Simulation summary

Cd<sub>3</sub>Mg<sub>3</sub>S<sub>2</sub>Se<sub>4</sub> in P3m1 by PBEsol (remark: without LO-TO splitting) -> highest-frequency Γ mode without LO–TO splitting 362 cm⁻¹
CaZn<sub>2</sub>P in Cm, using the CaAu<sub>2</sub>P cell parameters by PBEsol -> calculated energy band gap 0.00 eV
Ti<sub>4</sub>AuZn in P4/mmm by HSE06 -> DOS within ~0.2 eV of E<sub>F</sub> 0.470 states/eV per atom
ScCdGa in P-6m2 by PET-OMat-S (machine-learned potential) -> elastic tensor component C<sub>44</sub> 44.65 GPa, Poisson's ratio (Voigt–Reuss–Hill average) 0.269, longitudinal acoustic velocity (polycrystalline average) 4.429 km s⁻¹, speed of sound (shear waves, polycrystal) 2.489 km s⁻¹, Debye characteristic temperature from elastic data 303.5 K